Computed values

Calculations on Cu1 Np1 O6 Sr2 (C2/m, No. 12) with DFT-r2SCAN yield a VB1–VB2 splitting in the spin channel of the VBM of 0.28 eV. Calculations on Al1 Au3 La3 Mg2 (Amm2, No. 38) with DFT-r2SCAN yield a formation energy per atom of -0.7 eV atom⁻¹. With DFT-r2SCAN, we obtain for LaYIr4 (F-43m) a shortest Ir–Ir bond length of 2.69 angstrom, a NN La–Ir separation of 3.16 angstrom and a NN Y–Ir separation of 3.16 angstrom. With r2SCAN+U, we obtain for Ca1 Mn4 O13 Sr6 (P21, No. 4) an n-type DOS effective mass of 10 m_e, an effective density of states at the conduction band edge at 300 K of 8.4e+20 cm^-3, an energy distance to the next-lowest conduction band with the same spin orientation of 0.06 eV, an effective hole mass of 35 m_e, a density-of-states mass md* for holes of 13 m_e and an effective density of states for holes at T = 300 K of 1.2e+21 cm^-3. With DFT-r2SCAN, we obtain for As2 Sc6 Se3 Te1 (C2/m, No. 12) a single-crystal elastic constant C46 of -8.9 GPa. Calculations on Sr3Ni4In4 (I-43m) with DFT-r2SCAN yield an ε′(633 nm) of -3.2 and an Im(ε) at 633 nm of 15. Calculations on LiMn3(HSeO3)6(SeO3)2 (R-3) with r2SCAN+U yield a Vzz(Li) of -0.022 ×10²¹ V/m², an EFG asymmetry (Li) of 0.00, a Li quadrupolar coupling constant CQ (absolute value) of 0.021 MHz, a max. NQR freq. (Li) of 0.010 MHz, a Vzz(Mn) of -1.17 ×10²¹ V/m² and an EFG asymmetry (Mn) of 0.80. With DFT-r2SCAN, we obtain for BaTb2ZnO5 (Pnma) (remark: 4f levels left out) an E_above_hull of 0.0 meV/atom and a mass density of 7.94 g cm⁻³. With r2SCAN shifted to the HSE06 gap, we obtain for Ba1 Br2 F2 Pb1 (P4mm, No. 99) an energy at which direct absorption first reaches 1 per micrometre of 4.40 eV, a computed excess of the optical onset over the energy gap of 0.09 eV, an energy at which direct absorption first reaches 10 per micrometre of 5.16 eV, a direct absorption coefficient at 589 nm of 0.00 per μm and an ideal solar cell efficiency for a 0.5 μm thick absorber with direct absorption only of 0.0 %. Calculations on Bi1 H2 O6 Re1 (P1, No. 1) with DFT-r2SCAN yield a computed lowest direct bandgap of 2.68 eV and a computed electronic band gap Eg with SOC included of 2.37 eV. Calculations on F3 Gd2 N1 (C2/m, No. 12) with DFT-r2SCAN yield a conduction-band effective mass of 16.00 m_e. Calculations on CdC10N2H8Br2 (Cmmm) with r2SCAN+rVV10 yield a 2p orbital population per C atom (occupied states) of 2.8, a C 2p-band center vs. VBM (occupied states) of -5.19 eV, a 4p orbital population per Br atom (occupied states) of 5.7 and a Br 4p-band center vs. VBM (occupied states) of -1.14 eV. With DFT-r2SCAN, we obtain for CaMgGa4 (P-6m2) a Mg quadrupolar coupling constant CQ (absolute value) of 0.334 MHz and a max. NQR freq. (Mg) of 0.100 MHz. Calculations on In1 Sc1 Y3 (Cmcm, No. 63) with DFT-r2SCAN yield a formation energy per atom of -0.2 eV atom⁻¹. With r2SCAN+U+rVV10, we obtain for Cl9 Cs2 K1 Mn3 (R3m, No. 160) a Vzz(K) of 0.29 ×10²¹ V/m², an EFG asymmetry (K) of 0.00, a K quadrupolar coupling constant CQ (absolute value) of 0.416 MHz and a max. NQR freq. (K) of 0.208 MHz. Calculations on GeP4 (P21/c) with DFT-r2SCAN yield a Vzz(Ge) of 5.38 ×10²¹ V/m², an EFG asymmetry (Ge) of 0.55, a Ge quadrupolar coupling constant CQ (absolute value) of 25.5 MHz and a max. NQR freq. (Ge) of 4.14 MHz.